With HSE06@PBE, we obtain for ZnWO4 [P2/c] a calculated smallest direct gap of 4.717 eV.
Calculations on a B-for-Si substitution (BSi) (site 3 of 3) in ordered Ge0.7Si0.3 [Cm] (1 in 9) with DFT-PBEsol yield a lattice constant a of 6.808 Å, a lattice constant b of 3.935 Å, a lattice constant c of 16.13 Å, a mean distance from the doped site to its 4 nearest neighbours of 2.135 Å and a change in volume per atom of -2.876 %.
Calculations on ordered MgSnSi0.5Ge0.5O5 [Cm] with DFT-PBE yield an energy of formation of -1.97 eV per atom.
Calculations on InGa5Te6 [Cm] with r²SCAN+D4 (remark: doubtful: it includes the strain energy of another functional's geometry) yield an energy of formation of -0.41 eV per atom.